We ran PBEsol on a P dopant on a C site in T2-MgAl2C2 (space group #164) (25% P doping) and found that its a is 3.453 angstrom, its lattice constant c is 6.271 angstrom, its doped-site bond distance d_avg, averaged over the 4 nearest neighbours is 2.397 angstrom and its volume change per atom is 13.72 %.
When a neutral As vacancy defect in In3P2As (space group #156) (24-atom supercell, referenced to the pure elements) is calculated with PW91 (remark: doubtful: it includes the strain energy of another functional's geometry), the formation enthalpy is 2.1 eV.
When the (0001) surface of corundum-type In2O3 (9.8-Å-thick slab) is calculated with PBE+D3(BJ) (remark: doubtful: it includes the strain energy of another functional's geometry), the γ_surf is 1.4 J m-2.
We ran PBEsol on the (001) surface of MoSi2-type Au2Al (4.4-Å-thick slab) and found that its γ_surf is 1.3 J m-2.
We ran PBEsol on HfTiN (hafnium titanium nitride) (space group #65) and found that its density of electronic states g(E) within roughly 0.2 eV on either side of the Fermi level is 0.451 states/eV per atom.
We ran LDA on Li4Zn4As3P (space group P-43m) (remark: doubtful) and found that its average electronic part of the relative permittivity is 11.70 and its orientationally averaged refractive index in the long-wavelength limit is 3.421.
When neutral S on the W site (next to 6 Se) in ordered WS0.5Se1.5 (space group #31) (24-atom supercell, referenced to the pure elements) is calculated with SevenNet-l3i5+D3(BJ) (machine-learned potential), the formation enthalpy is 3.1 eV.
When the (110) surface of intermetallic Ta2RuCo (space group #123) (6.4-Å-thick slab) is calculated with PBEsol (remark: not the ground state), the γ_surf is 2.4 J m-2.